DFT results

Sr2Ir(OH)8 [P21/c] by r2SCAN meta-GGA -> effective density of valence states at 300 K 1.2e+21 per cm³, distance to the next valence band of its spin 0.00 eV, distance to the valence top of the other spin 0.26 eV